Simulation summary

LiKO (P4/nmm) | r2SCAN+rVV10 | shear elastic modulus 31 GPa | Young modulus 78 GPa
Bi<sub>2</sub>O<sub>2</sub>S (bismuth oxysulfide) (I4/mmm) | r2SCAN+rVV10 | mass per unit volume 9.16 g/cm3 | energy relative to competing phases -45 meV atom⁻¹ | crystal binding energy relative to isolated atoms 3.89 eV/atom
InAsP<sub>6</sub>(0001) (R3m) | r2SCAN (remark: on the InP3 side of (0001), nearest to In and P) | E<sub>FS</sub>(CH<sub>4</sub> dissociation, adjacent fragments, r²SCAN) 0.36 eV
Hf<sub>3</sub>Ca<sub>2</sub>O<sub>8</sub> (C2/m) | r2SCAN | energy of the self-trapped electron level below the conduction band edge 1.31 eV | self-trapping energy of the electron polaron 0.21 eV | Hf-centered electron polaron level depth 1.31 eV
β-V2O5 (P21/m), (103) surface | r2SCAN+U+rVV10 | surface formation energy 0.54 J/m²
Cr2B9P13 (Amm2), (010) surface | r2SCAN | E<sub>vac</sub> − E<sub>VBM</sub> 5.27 eV
AlGaSc<sub>2</sub>Te<sub>6</sub> (Cm), H interstitial defect (H<sub>i</sub>) | the study of a defect (r2SCAN, against HSE06's band edges) | defect formation energy at mid-gap under the most favorable growth conditions 1.10 eV
CaCO<sub>3</sub>·H<sub>2</sub>O (Cmcm) | HSE06 | calculated direct band gap 6.38 eV
Ti<sub>9</sub>C<sub>8</sub>As<sub>2</sub> (P-3m1) | PBEsol | volume per atom 11.6 Å³/atom
SrUO<sub>4</sub> (strontium uranate) (Pbcm), (102) slab | r2SCAN | E<sub>vac</sub> − E<sub>VBM</sub> 6.07 eV
CaMg2P2 (P-3m1) | derived from a search for surface states (r2SCAN) | surface-to-bulk band gap ratio (semilocal DFT) 100 %
ZrHf<sub>2</sub>ScC<sub>2</sub>N<sub>2</sub> (R-3m) | r2SCAN | formation energy -1.60 eV/atom
Cu<sub>7</sub>V<sub>10</sub>Mg (Amm2) | r2SCAN | total magnetic moment per atom 0.01 μ_B/atom
Rb2PdGeO4 (P42/n), (001) surface | r2SCAN (remark: perhaps lowered by a distortion) | surface formation energy 0.47 J/m²
ScIn(BO3)2 (R-3) | DD-r2SCANH with spin-orbit coupling | calculated band gap E<sub>g</sub> 7.48 eV
Eu<sub>3</sub>B<sub>2</sub>O<sub>6</sub>(11-2) (C2/c) | r2SCAN | surface formation energy 0.72 J/m²
W<sub>2</sub>Mg<sub>3</sub>O<sub>10</sub> (C2/c) | r2SCAN+U | volume per atom 11.2 Å³/atom
BaBeH2F2 (Pnma) | r2SCAN0 | calculated direct band gap 6.43 eV | mass per unit volume 4.05 g/cm3 | energy relative to competing phases 34 meV atom⁻¹
Zn<sub>2</sub>BeSi<sub>3</sub>As<sub>6</sub>(10-4) (C2) | r2SCAN | surface formation energy 0.87 J/m²
CsCl-type ReTi | PBEsol | mass per unit volume 13.26 g/cm3 | energy relative to competing phases 36 meV atom⁻¹ | total density of states (TDOS) at E<sub>F</sub> 0.67 per eV per atom
SnSiO3 (P2/c) | PBEsol (remark: with most of the surface rearranged) | area fraction of the dominant facet family in the Wulff shape 30 % | flatness of the Wulff construction 1.1 | Wulff crystal sphericity 0.89
GaCl<sub>3</sub> (gallium trichloride) (P2<sub>1</sub>/c) | HSE06 | calculated band gap E<sub>g</sub> 5.39 eV
W<sub>4</sub>Mn<sub>2</sub>K<sub>3</sub>Cs<sub>9</sub>O<sub>24</sub> (P-1), neutral O vacancy (VO) | r2SCAN+U | vacancy-induced change in total magnetic moment 2 μ_B
Sn<sub>2</sub>InSe<sub>2</sub>Br(100) (P2<sub>1</sub>/m) | r2SCAN+rVV10 | surface formation energy 0.28 J/m²
La<sub>9</sub>Ba<sub>3</sub>O<sub>15</sub>N (Pm) | r2SCAN | mass per unit volume 6.44 g/cm3 | energy relative to competing phases 25 meV atom⁻¹ | crystal binding energy relative to isolated atoms 6.49 eV/atom
Mg<sub>7</sub>PbS<sub>8</sub> (F-43m) | HSE06 | calculated band gap E<sub>g</sub> 2.21 eV
CuPtMg<sub>2</sub>Ba (P4/nmm) | r2SCAN | mass per unit volume 6.58 g/cm3 | energy relative to competing phases 73 meV atom⁻¹ | crystal binding energy relative to isolated atoms 3.45 eV/atom | total density of states (TDOS) at E<sub>F</sub> 0.50 per eV per atom
Ga<sub>5</sub>InSb<sub>29</sub> (P3m1) | r2SCAN+rVV10 | mass per unit volume 6.33 g/cm3 | energy relative to competing phases 37 meV atom⁻¹ | crystal binding energy relative to isolated atoms 2.86 eV/atom | total density of states (TDOS) at E<sub>F</sub> 0.24 per eV per atom
DyCsTe<sub>2</sub> (R-3m) | HSE06 | volume per atom 39.6 Å³/atom
GeSi<sub>2</sub>O<sub>6</sub> (Pnma) | r2SCAN+rVV10 | mass per unit volume 4.90 g/cm3 | energy relative to competing phases 116 meV atom⁻¹ | crystal binding energy relative to isolated atoms 5.95 eV/atom
SnTi<sub>8</sub>Si<sub>15</sub>O<sub>48</sub> (P1) | r2SCAN | volume per atom 11.8 Å³/atom
CuRhMg<sub>2</sub>Sb<sub>2</sub> (I-42d) | r2SCAN+rVV10 | mass per unit volume 6.49 g/cm3 | energy relative to competing phases 7 meV atom⁻¹ | crystal binding energy relative to isolated atoms 3.65 eV/atom | total density of states (TDOS) at E<sub>F</sub> 0.39 per eV per atom